crystal; symmetry; case; method; remark; result
amorphous InGaZnO4 of low density (4.75 g/cm³); -; "In atom (with a share of the trapped electrons; neighbours O at 2.12, 2.13, 2.25, 2.28 and 2.37 Å; nearest metal In at 2.80 Å; 2.38 Å from the defect) at an O vacancy with one H 3.0 Å away (charge -1; as H on metal; the missing O was bonded to 2 In and 1 Zn; the metals nearest to the vacant site are In at 1.4 Å, In at 2.4 Å, Zn at 2.6 Å, Ga at 3.1 Å and In at 3.7 Å)"; HSE06 ΔSCF on r2SCAN geometries; "not checked against measurements; a learned potential made the glass; metals trap two of the electrons, and in HSE06 such forms are almost never as stable as charge +1; without the cell's charged background, about 0.2 eV higher per unit of positive charge"; In 3d BE shift vs. mean In BE of the defect-free film -0.35 eV
amorphous HfO2 film on amorphous InGa3Zn2O8; -; "In atom (bonded to 6 O at 2.09 to 2.38 Å; 2.3 Å from the defect's centre; 2.8 Å into the amorphous InGa3Zn2O8 from the interface) at interstitial H (charge +1; 0.9 Å into the amorphous InGa3Zn2O8 from the interface) in a stack"; PBEsol ΔSCF on HSE06 geometries; "atoms' shifts narrowly missed their lab check; one small model of the interface"; "In 3d core-level shift with respect to the mean binding energy in the interior of a-InGa3Zn2O8 without the defect 0.54 eV; initial-state In 3d CLS vs. the mean line of the defect-free a-InGa3Zn2O8 interior 0.59 eV; core-hole relaxation contribution to the In 3d chemical shift vs. the defect-free a-InGa3Zn2O8 interior average -0.05 eV"
amorphous Al2O3 on amorphous InGaZnO4; -; "In atom (bonded to 5 O at 2.11 to 2.38 Å; 4.4 Å from the defect's centre; 0.7 Å into the amorphous Al2O3 from the interface) at an O vacancy with added H (charge +3; 3.4 Å into the amorphous Al2O3 from the interface) in a stack"; r2SCAN ΔSCF on HSE06 geometries; "atoms' shifts narrowly missed their lab check; one small model of the interface; includes a wider rearrangement of the stack; atoms move off their sites; the passivant doesn't stay bonded at the defect; the band offset between the layers probably has the wrong sign"; In 3d core-level shift with respect to the mean binding energy in the interior of a-InGaZnO4 without the defect 0.89 eV
amorphous In-Ga-Zn-O (In:Ga:Zn = 2:3:1); -; "In atom (with a share of the trapped electrons; neighbours O at 2.07, 2.12 and 2.17 Å; nearest metal In at 2.77 Å; 1.47 Å from the defect) at an O vacancy with one H 2.6 Å away (charge -1; as H on metal; the missing O was bonded to 3 In; the metals nearest to the vacant site are In at 1.5 Å, In at 2.0 Å, In at 2.3 Å, Ga at 3.1 Å and Zn at 3.2 Å)"; r2SCAN ΔSCF; "not checked against measurements; a learned potential made the glass; metals trap two of the electrons, and in HSE06 such forms are almost never as stable as charge +1; without the cell's charged background, about 0.2 eV higher per unit of positive charge"; In 3d BE shift vs. mean In BE of the defect-free film -0.65 eV
amorphous In-Zn mixed oxide with a molar In-to-Zn ratio of 5:1; -; "In atom (with a share of the trapped electrons; neighbours O at 2.16, 2.16, 2.19 and 2.33 Å; nearest metal In at 2.93 Å; 1.87 Å from the defect) at an O vacancy (charge 0; the missing O was bonded to 3 In; nearest metals In at 1.5 Å, In at 1.9 Å, In at 2.7 Å, In at 2.8 Å and Zn at 2.9 Å)"; r2SCAN ΔSCF; "not checked against measurements; a learned potential made the glass"; In 3d BE shift vs. mean In BE of the defect-free film -0.07 eV
amorphous In-Ga mixed oxide with a molar In-to-Ga ratio of 3:1; -; "In atom (with a share of the trapped electrons; neighbours O at 2.07, 2.13, 2.15 and 2.45 Å; nearest metal In at 2.91 Å; 2.76 Å from the defect) at interstitial H (charge -1; as a hydroxyl; nearest metals Ga at 2.7 Å, Ga at 2.7 Å, In at 2.8 Å, In at 2.8 Å and Ga at 3.2 Å)"; HSE06 ΔSCF on r2SCAN geometries; "not checked against measurements; a learned potential made the glass; metals trap two of the electrons, and in HSE06 such forms are almost never as stable as charge +1; includes a lasting rearrangement of the glass; without the cell's charged background, about 0.2 eV higher per unit of positive charge"; In 3d BE shift vs. mean In BE of the defect-free film -0.30 eV
zinc-blende InP; F-43m, #216; defect pair of a S atom occupying a P lattice site and a C atom occupying a P lattice site, charge 0, atom: In with 1 C at 2.21 Å, 2 P at 2.58 Å and 1 S at 2.75 Å, 2.2 Å from the defect; r2SCAN ΔSCF; "such values missed their lab check, which had only other elements; one k-point can split like atoms by about 0.3 eV"; "In 3d core-level shift relative to the perfect crystal 0.08 eV; initial-state component of the indium 3d XPS chemical shift, referenced to the defect-free host 0.00 eV; final-state contribution to the In 3d core-level shift relative to the perfect crystal 0.08 eV"
amorphous In-Ga-Zn-O (In:Ga:Zn = 1:4:1); -; "In atom (neighbours O at 2.05, 2.07, 2.12, 2.33 and 2.44 Å; nearest metal Zn at 3.07 Å), melt-quench model no. 7, without defects"; LAK ΔSCF on r2SCAN geometries; "not checked against measurements; a learned potential made the glass"; In 3d BE shift vs. mean In BE of the defect-free film 0.64 eV
amorphous In-Zn mixed oxide with a molar In-to-Zn ratio of 1:2; -; "In atom (with a share of the trapped electrons; neighbours O at 2.05, 2.13 and 2.23 Å; nearest metal Zn at 2.63 Å; 3.57 Å from the defect) at interstitial H (charge -1; as a hydroxyl; nearest metals Zn at 2.5 Å, In at 2.8 Å, Zn at 2.9 Å, Zn at 3.1 Å and In at 3.1 Å)"; r2SCAN ΔSCF; "not checked against measurements; a learned potential made the glass; it may ionize in a larger cell; metals trap two of the electrons, and in HSE06 such forms are almost never as stable as charge +1; without the cell's charged background, about 0.2 eV higher per unit of positive charge"; In 3d BE shift vs. mean In BE of the defect-free film -0.62 eV
amorphous In-Ga-Zn oxide (In:Ga:Zn = 5:1:6); -; "In atom (neighbours O at 2.02, 2.05, 2.06, 2.22 and 2.30 Å; nearest metal Zn at 2.84 Å; 3.43 Å from the defect) at an O vacancy (charge +2; the missing O was bonded to 2 In and 2 Zn; nearest metals In at 2.2 Å, Zn at 2.5 Å, Zn at 2.5 Å, Zn at 2.9 Å and Zn at 3.2 Å)"; HSE06 ΔSCF on r2SCAN geometries; "not checked against measurements; a learned potential made the glass; includes a lasting rearrangement of the glass; without the cell's charged background, about 0.2 eV higher per unit of positive charge"; In 3d BE shift vs. mean In BE of the defect-free film 0.26 eV
amorphous In2O3; -; nearest metal to an H on metal at an O vacancy holding one H (charge +1); HSE06 ΔSCF on r2SCAN geometries; "not checked against measurements; a learned potential made the glass; without the cell's charged background, about 0.2 eV higher per unit of positive charge; some sites include a lasting rearrangement of the glass"; "mean shift in In 3d core-electron binding energy (ΔCEBE) across 21 sites where the atom is indium, measured from that element's average in the defect-free film 0.21 eV; ΔE_B(In 3d) relative to the In average in the defect-free film (minimum of 21 In sites) -0.18 eV; ΔBE(In 3d) relative to the In mean in the defect-free film (max of 21 In sites) 0.69 eV; site-averaged indium 3d core-electron binding energy shift (ΔCEBE) for the 8 sites bonded to 4 oxygen and 1 hydrogen atoms, relative to the indium mean in the defect-free film 0.33 eV; site-averaged indium 3d core-electron binding energy shift (ΔCEBE) for the 13 sites bonded to 5 oxygen and 1 hydrogen atoms, relative to the indium mean in the defect-free film 0.14 eV"
amorphous In-Ga mixed oxide with a molar In-to-Ga ratio of 2:1; -; "In atom (with a share of the trapped electrons; neighbours O at 2.15, 2.16, 2.21, 2.29 and 2.50 Å; nearest metal In at 3.01 Å; 2.0 Å from the defect) at an O vacancy (charge 0; the missing O was bonded to 3 In and 1 Ga; nearest metals In at 2.0 Å, In at 2.1 Å, In at 2.1 Å, Ga at 2.3 Å and Ga at 4.0 Å)"; LAK ΔSCF on r2SCAN geometries; "not checked against measurements; a learned potential made the glass; it may ionize in a larger cell"; In 3d BE shift vs. mean In BE of the defect-free film -0.76 eV
Al2O3/In0.5Ga0.5As(001) stack (cation-terminated substrate); -; "In atom (bonded to 1 O at 2.37 Å, 2 As at 2.77 to 2.79 Å and 1 Al at 2.79 Å; 1.4 Å from the defect's centre; 0.1 Å into the amorphous Al2O3 from the interface) at an O vacancy (charge 0; 0.8 Å into the amorphous Al2O3 from the interface) in a stack"; HSE06 ΔSCF; "atoms' shifts narrowly missed their lab check; one small model of the interface; the alloy is an ordered stand-in; atoms move off their sites; includes this model's interface dipole"; ΔE_B(In 3d) with respect to the mean E_B inside the In0.5Ga0.5As without the defect 0.04 eV
amorphous In-Ga oxide (In:Ga = 1:2); -; "In atom (with a share of the trapped electrons; neighbours O at 2.19, 2.21, 2.26, 2.29 and 2.44 Å; nearest metal Ga at 2.58 Å; 2.74 Å from the defect) at interstitial H (charge -1; as a hydroxyl; nearest metals Ga at 2.4 Å, In at 2.7 Å, Ga at 2.8 Å, Ga at 3.1 Å and Ga at 3.2 Å)"; HSE06 ΔSCF on r2SCAN geometries; "not checked against measurements; a learned potential made the glass; metals trap two of the electrons, and in HSE06 such forms are almost never as stable as charge +1; includes a lasting rearrangement of the glass; without the cell's charged background, about 0.2 eV higher per unit of positive charge"; In 3d BE shift vs. mean In BE of the defect-free film -0.49 eV
amorphous In-Ga-Zn-O (In:Ga:Zn = 2:1:1); -; "In atom (neighbours O at 2.09, 2.13, 2.15, 2.19 and 2.22 Å; H at 1.83 Å; nearest metal Zn at 2.85 Å; 1.83 Å from the defect) at interstitial H (charge -1; as H on metal; nearest metals In at 1.8 Å, In at 1.9 Å, Zn at 2.7 Å, Zn at 3.0 Å and In at 3.2 Å)"; HSE06 ΔSCF on r2SCAN geometries; "not checked against measurements; a learned potential made the glass; usually not the lowest form at this charge; without the cell's charged background, about 0.2 eV higher per unit of positive charge"; In 3d BE shift vs. mean In BE of the defect-free film -0.57 eV
amorphous HfO2 film on amorphous In2O3; -; "In atom (bonded to 6 O at 2.11 to 2.32 Å; 4.3 Å from the defect's centre; 2.1 Å into the amorphous In2O3 from the interface) at an In vacancy with added 3 H (charge +6; 3.0 Å into the amorphous In2O3 from the interface) in a stack"; PBEsol ΔSCF on HSE06 geometries; "atoms' shifts narrowly missed their lab check; one small model of the interface; includes a wider rearrangement of the stack; an unsure alignment"; "In 3d core-level shift with respect to the mean binding energy in the interior of a-In2O3 without the defect 0.47 eV; initial-state In 3d CLS vs. the mean line of the defect-free a-In2O3 interior 0.43 eV; core-hole relaxation contribution to the In 3d chemical shift vs. the defect-free a-In2O3 interior average 0.04 eV"
amorphous In-Zn mixed oxide with a molar In-to-Zn ratio of 2:1; -; "In atom (with a share of the trapped electrons; neighbours O at 2.09, 2.12 and 2.16 Å; nearest metal Zn at 3.31 Å; 3.99 Å from the defect) at interstitial H (charge -1; as a hydroxyl; nearest metals Zn at 2.1 Å, Zn at 2.4 Å, In at 2.7 Å, In at 2.8 Å and In at 2.9 Å)"; LAK ΔSCF on r2SCAN geometries; "not checked against measurements; a learned potential made the glass; it may ionize in a larger cell; metals trap two of the electrons, and in HSE06 such forms are almost never as stable as charge +1; without the cell's charged background, about 0.2 eV higher per unit of positive charge"; In 3d BE shift vs. mean In BE of the defect-free film -1.15 eV
amorphous In-Ga-Zn oxide (In:Ga:Zn = 3:2:1); -; "In atom (with a share of the trapped electrons; neighbours O at 2.11, 2.13, 2.14, 2.16 and 2.46 Å; nearest metal In at 2.96 Å; 2.21 Å from the defect) at an O vacancy with one H 2.0 Å away (charge -1; as H on metal; the missing O was bonded to 3 In and 1 Ga; the metals nearest to the vacant site are Ga at 1.8 Å, In at 1.8 Å, In at 2.2 Å, In at 2.4 Å and Ga at 3.8 Å)"; HSE06 ΔSCF on r2SCAN geometries; "not checked against measurements; a learned potential made the glass; it may ionize in a larger cell; metals trap two of the electrons, and in HSE06 such forms are almost never as stable as charge +1; without the cell's charged background, about 0.2 eV higher per unit of positive charge"; In 3d BE shift vs. mean In BE of the defect-free film -0.51 eV
amorphous HfO2 film on amorphous InGaZn4O7; -; "In atom (bonded to 5 O at 2.09 to 2.33 Å; 3.8 Å from the defect's centre; 4.1 Å into the amorphous InGaZn4O7 from the interface) at a Zn vacancy with added H (charge +2; spin moment 1 μB; 2.5 Å into the amorphous InGaZn4O7 from the interface) in a stack"; r2SCAN ΔSCF on HSE06 geometries; "atoms' shifts narrowly missed their lab check; one small model of the interface; the mean of any spin-split line; includes a wider rearrangement of the stack; atoms move off their sites; the passivant doesn't stay bonded at the defect"; In 3d core-level shift relative to the same atom in the defect-free structure -0.17 eV
amorphous In-Ga-Zn-O (In:Ga:Zn = 4:1:1); -; "In atom (neighbours O at 2.07, 2.08, 2.17, 2.17 and 2.44 Å; nearest metal Ga at 3.00 Å), melt-quench model no. 6, without defects"; r2SCAN ΔSCF; "not checked against measurements; a learned potential made the glass"; In 3d BE shift vs. mean In BE of the defect-free film 0.36 eV
amorphous In-Ga-Zn-O (In:Ga:Zn = 1:3:2); -; "In atom (with a share of the trapped electrons; neighbours O at 2.09, 2.18, 2.38 and 2.40 Å; nearest metal Zn at 2.88 Å; 1.54 Å from the defect) at an O vacancy (charge 0; the missing O was bonded to 1 In, 1 Ga and 2 Zn; nearest metals In at 1.5 Å, Zn at 1.8 Å, Ga at 2.0 Å, Zn at 2.5 Å and Ga at 3.6 Å)"; r2SCAN ΔSCF; "not checked against measurements; a learned potential made the glass"; In 3d BE shift vs. mean In BE of the defect-free film -0.67 eV
amorphous In-Ga-Zn oxide (In:Ga:Zn = 3:1:1); -; "In atom (neighbours O at 2.00, 2.03, 2.05 and 2.12 Å; nearest metal Ga at 3.13 Å; 2.39 Å from the defect) at an O vacancy (charge +2; the missing O was bonded to 3 In and 1 Zn; nearest metals Zn at 2.1 Å, In at 2.3 Å, In at 2.4 Å, In at 2.6 Å and Ga at 3.8 Å)"; HSE06 ΔSCF on r2SCAN geometries; "not checked against measurements; a learned potential made the glass; without the cell's charged background, about 0.2 eV higher per unit of positive charge"; In 3d BE shift vs. mean In BE of the defect-free film 0.95 eV
amorphous In-Zn mixed oxide with a molar In-to-Zn ratio of 1:1; -; "In atom (neighbours O at 2.09, 2.10, 2.15, 2.15 and 2.20 Å; nearest metal Zn at 2.99 Å; 2.35 Å from the defect) at an O vacancy (charge +2; the missing O was bonded to 4 In; nearest metals In at 2.2 Å, In at 2.3 Å, In at 2.4 Å, In at 2.8 Å and Zn at 3.2 Å)"; HSE06 ΔSCF on r2SCAN geometries; "not checked against measurements; a learned potential made the glass; without the cell's charged background, about 0.2 eV higher per unit of positive charge"; In 3d BE shift vs. mean In BE of the defect-free film 0.34 eV
amorphous In-Ga oxide (In:Ga = 1:1); -; "In atom (with a share of the trapped electrons; neighbours O at 2.11, 2.12, 2.25 and 2.26 Å; nearest metal Ga at 2.67 Å; 3.15 Å from the defect) at interstitial H (charge -1; as a hydroxyl; nearest metals Ga at 2.3 Å, Ga at 2.5 Å, In at 2.5 Å, In at 3.2 Å and In at 3.2 Å)"; HSE06 ΔSCF on r2SCAN geometries; "not checked against measurements; a learned potential made the glass; metals trap two of the electrons, and in HSE06 such forms are almost never as stable as charge +1; includes a lasting rearrangement of the glass; without the cell's charged background, about 0.2 eV higher per unit of positive charge"; In 3d BE shift vs. mean In BE of the defect-free film -0.54 eV